| compound | case | method | remark | result |
|---|---|---|---|---|
| tetragonal (P42/nmc) ZrO2 doped with 12.5 at.% Si (cation basis) | stress-free, one quasi-random Zr28Si4O64 cell | r2SCAN+rVV10 | the tetragonal cell is distorted, and is tetragonal only on average | volume per cation site 33.36 Å³ |
| [Cu(C2O4)2]3− in water | distorted T-shaped, singlet, ligand bound by 3 carboxyl O; ligand, in any protonation state: oxalate | ωB97M-V/SMD//B3LYP-D4 with no outer waters | - | HOMO energy -8.004 eV; LUMO energy (may be a diffuse state) 0.982 eV; continuum solvation energy -1514.3 kJ/mol; dipole moment (about the center of mass) 6.23 D |
| amorphous In-Ga-Zn oxide (In:Ga:Zn = 10:1:1) | In atom (neighbours O at 2.13, 2.13, 2.18, 2.22, 2.23 and 2.29 Å; nearest metal Ga at 3.10 Å), defect-free, quenched sample 2 | HSE06 ΔSCF on r2SCAN geometries | not checked against measurements; a learned potential made the glass | core-level In 3d binding-energy shift (relative to its element's mean in the defect-free film) 0.15 eV |
| polar Pca2₁ ZrO2 with cation-site fractions of 3.12% Ca and 6.25% Ta | stress-free, one quasi-random Zr29Ta2CaO64 cell | LDA | not checked against measurements | lattice constant a 5.212 Å; lattice constant b 5.011 Å; lattice constant c 5.030 Å |
| bcc Nb | diffusion of the Ga_Nb-Va_Nb complex, path: the lowest for long-range travel | r2SCAN | an unconfirmed saddle | migration barrier 0.75 eV |
| gas-phase DI channel e⁻ + BF2I → 2e⁻ + BFI⁺ + F | - | ωB97M-V//ωB97X-D3(BJ) | not checked against measurements | thermochemical threshold energy at 0 K 14.49 eV |
| amorphous InGaZnO4 of low density (5.24 g/cm³) | O atom (bonded to 1 In, 1 Ga and 1 Zn; to 2 In, 1 Ga and 1 Zn without the defect; 2.93 Å from the defect) at an O vacancy holding one H (charge -1; as H on metal; the missing O was bonded to 2 In and 2 Zn; nearest metals In at 1.5 Å, In at 2.1 Å, Zn at 2.5 Å, Zn at 2.6 Å and Ga at 3.9 Å) | r2SCAN | such values missed their lab check; a learned potential made the glass; metals trap two of the electrons, and in HSE06 such forms are almost never as stable as charge +1 | quadrupole coupling C_Q of ¹⁷O 3.50 MHz; field-gradient asymmetry η 0.44 |
| MoO2(CH3)I(ads) → MoO2I(ads) + CH3(ads) on Mo(321) | - | RPBE//rev-vdW-DF2 | this method puts whole depositions too far uphill | reaction energy (each species adsorbed separately) -0.33 eV |